* NbVCSi (P4/mmm): LDA (VWN) mean density of states in a window of roughly ±0.2 eV centred on EF 0.670 states/eV per atom, avg. Fermi velocity vF 4.279 10⁵ m/s